GaAs, As-Te pair (As$_{Ga}$–Te$_{As}$), charge 0, spin 1/2, about C3v symmetry, nucleus: Ga with 4 As at 2.45 to 2.46 Å, 3.18 Å from the atom with the most spin, mean of 3 alike by DFT-HSE06 (remark: rough, as it's sensitive to the k-mesh; the isotropic part lacks core polarization) -> principal ⁶⁹Ga hyperfine value (smallest in size) -11.0 MHz, principal ⁶⁹Ga hyperfine value (middle in size) -13.2 MHz, principal ⁶⁹Ga hyperfine value (largest in size) -16.6 MHz
GaN, K atom occupying a Ga lattice site (K$_{Ga}$), charge -1, spin 1/2, about Cs symmetry, nucleus: Ga with 4 N at 1.94 to 1.95 Å, 3.27 Å from the atom with the most spin by DFT-HSE06 (remark: the isotropic part lacks core polarization) -> principal ⁶⁹Ga hyperfine value (smallest in size) -4.34 MHz, principal ⁶⁹Ga hyperfine value (middle in size) -5.68 MHz, principal ⁶⁹Ga hyperfine value (largest in size) -6.27 MHz
beta-Ga$_{2}$O$_{3}$ (space group C2/m), Ca-N pair (Ca$_{Ga}$–N$_{O}$), charge +3, spin 1/2, on the O site with 3 Ga at a mean 1.91 Å and the Ga site with 6 O at a mean 2.00 Å, about C1 symmetry, nucleus: Ga with 4 O at 1.78 to 2.02 Å, 2.76 Å from the atom with the most spin by DFT-HSE06 (remark: the isotropic part lacks core polarization) -> principal ⁶⁹Ga hyperfine value (smallest in size) 46.1 MHz, principal ⁶⁹Ga hyperfine value (middle in size) 46.7 MHz, principal ⁶⁹Ga hyperfine value (largest in size) 64.1 MHz